{"compound": "gas-phase ion-pair formation e⁻ + Se(iPr) → Se⁻ + iPr⁺ + e⁻", "method": "ωB97M-V//ωB97X-D3(BJ)", "remark": "not checked against measurements", "thermodynamic threshold (T = 0 K) [eV]": 7.79}
{"compound": "reaction IrO2(g) + e⁻ → IrO⁺(g) + O(g) + 2e⁻", "method": "r2SCAN-D4//ωB97X-D3(BJ)", "remark": "not checked against measurements; includes a large, rough spin-orbit shift", "thermodynamic threshold (T = 0 K) [eV]": 14.92}
{"compound": "ionizing collision of an electron with a free TeO2Cl2 molecule producing TeO2Cl + Cl⁺ + 2e", "method": "ωB97M-V//ωB97X-D3(BJ)", "remark": "not checked against measurements", "thermodynamic threshold (T = 0 K) [eV]": 15.18}
{"compound": "gas-phase dissociative electron attachment e⁻ + BH2(OEt) → BH2⁻ + OEt", "method": "ωB97M-V//ωB97X-D3(BJ)", "remark": "not checked against measurements; a ground state's spin is unsure; a structure keeps a stray imaginary mode", "thermodynamic threshold (T = 0 K) [eV]": 5.72}
{"compound": "gas-phase dissociative electron attachment e⁻ + AlH3(NMe3) → AlH3⁻ + NMe3", "method": "CCSD(T)//ωB97X-D3(BJ)", "remark": "not checked against measurements", "thermodynamic threshold (T = 0 K) [eV]": 1.05}
{"compound": "the gas-phase ion-pair formation e⁻ + MoH2F → MoHF⁺ + H⁻ + e⁻", "method": "B2GP-PLYP-D3(BJ)//ωB97X-D3(BJ)", "remark": "not checked against measurements", "thermodynamic threshold (T = 0 K) [eV]": 10.51}
{"compound": "gas-phase dissociative ionization e⁻ + HNEtMe → CH2NHMe + CH3⁺ + 2 e⁻", "system": "parent molecule: ethylmethylamine", "method": "ωB97M-V//ωB97X-D3(BJ)", "thermodynamic threshold (T = 0 K) [eV]": 13.18}
{"compound": "dissociative attachment process e + LaI3 → I⁻ + LaI2 in the gas phase", "method": "ωB97M-V//ωB97X-D3(BJ)", "remark": "not checked against measurements", "thermodynamic threshold (T = 0 K) [eV]": 0.97}
{"compound": "gas-phase dissociative ionization e⁻ + SnCl4(PMe3) → SnCl3(PMe3) + Cl⁺ + 2 e⁻", "method": "r2SCAN-D4//ωB97X-D3(BJ)", "remark": "not checked against measurements", "thermodynamic threshold (T = 0 K) [eV]": 16.33}
{"compound": "gas-phase ion-pair formation e⁻ + ZrCl3(OMe) → ZrCl3⁻ + OCH3⁺ (rearranged) + e⁻", "method": "r2SCAN-D4//ωB97X-D3(BJ)", "remark": "not checked against measurements; a ground state's spin is unsure", "thermodynamic threshold (T = 0 K) [eV]": 10.98}
{"compound": "gas-phase dissociative electron attachment e⁻ + GaMe2(SiCl3) → GaMe(SiCl3)⁻ + CH3", "method": "r2SCAN-D4//ωB97X-D3(BJ)", "remark": "not checked against measurements", "thermodynamic threshold (T = 0 K) [eV]": 0.74}
{"compound": "ion-pair production in the gas phase (e + SF3Cl → SF3⁺ + Cl⁻ + e)", "method": "PBE0-D3(BJ)//ωB97X-D3(BJ)", "remark": "not checked against measurements", "thermodynamic threshold (T = 0 K) [eV]": 7.27}
{"compound": "dissociative ionization of gaseous HfCl3(NC4H8) to HfCl3⁺ + NC4H8 + 2e⁻ by electron impact", "system": "ligand: pyrrolidino", "method": "PBE0-D3(BJ)//ωB97X-D3(BJ)", "remark": "not checked against measurements", "thermodynamic threshold (T = 0 K) [eV]": 11.82}
{"compound": "ion-pair production in the gas phase (e + HCNH → HCN⁺ + H⁻ + e)", "system": "parent molecule: iminomethyl radical", "method": "ωB97M-V//ωB97X-D3(BJ)", "remark": "not checked against measurements", "thermodynamic threshold (T = 0 K) [eV]": 13.40}
{"compound": "gas-phase ion-pair formation e⁻ + PH2(NHMe) → PH(NHMe)⁺ + H⁻ + e⁻", "method": "r2SCAN-D4//ωB97X-D3(BJ)", "remark": "not checked against measurements", "thermodynamic threshold (T = 0 K) [eV]": 9.47}
{"compound": "the gas-phase dissociative ionization e⁻ + Nb(SiH3)Cl4 → NbCl4⁺ + SiH3 + 2 e⁻", "method": "r2SCAN-D4//ωB97X-D3(BJ)", "remark": "not checked against measurements", "thermodynamic threshold (T = 0 K) [eV]": 8.96}